First-principles data

Task: estimate the HSE06+SOC result for electrons in Ba5SrS6 (space group C2/m).
Answer: thermopower at 600 K for a doping level of 1e+18 cm⁻³ -590 μV K⁻¹, thermopower at 600 K for a doping level of 1e+19 cm⁻³ -392 μV K⁻¹, thermopower at 600 K for a doping level of 1e+20 cm⁻³ -202 μV K⁻¹ and thermopower at 600 K for a doping level of 1e+21 cm⁻³ -58 μV K⁻¹

Task: estimate the r2SCAN+U result for MgFeRhO₄ (magnesium iron rhodium oxide) (space group #91) (temp. 600 K).
Answer: median mean free path of heat-carrying phonons 68 nm, median vg (heat carriers) 3.5 km s⁻¹ and median phonon lifetime (heat-carrying modes) 16 ps

Q: What does DFT-r2SCAN give for huntite-type ytterbium aluminum borate (temp. 600 K)?
A: The cubic anharmonic force as a percentage of the harmonic force at classical thermal displacements is 17, the percent of heat-carrying phonon scattering due to four-phonon processes is 11 and the percent of lattice heat conduction due to interband phonon tunneling is 31.

Q: What does r2SCAN+rVV10 give for MgGaAlTe2Se2 (space group P1)?
A: The gravimetric heat capacity at constant volume (298 K) is 0.304 kJ/(kg K).

Q: What does DFT-r2SCAN give for RbY₂CuS₄ (rubidium yttrium copper sulfide) (space group #63)?
A: The frequency ω of the strongest infrared-active mode is 243 cm^-1, the maximum IR mode intensity is 866 km/mol, the combined IR intensity of all vibrational modes is 3326 km/mol and the highest infrared-active longitudinal optical mode frequency is 338 cm^-1.

Q: What does r2SCAN+SOC give for hole transport in CaLa₂Ta₂N₆ (calcium lanthanum tantalum nitride) (space group #139) (remark: The undoped crystal's own electrons and holes change the coefficient by 10 μV/K or more up to 10¹⁸ per cm³ at 300 K, up to 10¹⁹ at 600 K and up to 10²⁰ at 900 K, and the second set's often at heavier doping and lower temperature too. Those values, of which some even have their sign reversed, hang on the gap, and on giving electrons and holes the same relaxation time. r2SCAN usually makes a gap too narrow. HSE06 gives these bands a gap of 0.78 eV)?
A: The thermopower at 900 K for a doping level of 1e+18 cm⁻³ is -138 μV K⁻¹, the thermopower at 900 K for a doping level of 1e+19 cm⁻³ is -79 μV K⁻¹, the thermopower at 900 K for a doping level of 1e+20 cm⁻³ is 194 μV K⁻¹ and the thermopower at 900 K for a doping level of 1e+21 cm⁻³ is 92 μV K⁻¹.

Task: estimate the r2SCAN+SOC result for WMoSe₃S (space group #187) (remark: The undoped crystal's own electrons and holes change the coefficient by 10 μV/K or more up to 10¹⁸ per cm³ at 600 K and up to 10¹⁹ at 900 K, and the second set's often at heavier doping and lower temperature too. Those values, of which some even have their sign reversed, hang on the gap, and on giving electrons and holes the same relaxation time. r2SCAN usually makes a gap too narrow. HSE06 gives these bands a gap of 0.79 eV).
Answer: Seebeck coefficient Sa of the undoped material at room temperature -228 μV K⁻¹, Seebeck coefficient Sa of the undoped material at 600 K -173 μV K⁻¹ and Seebeck coefficient Sa of the undoped material at 900 K -130 μV K⁻¹

Q: What does PBEsol+U give for CuSnF₆ (copper tin fluoride) (space group #2)?
A: The static dielectric constant κ is 5.8.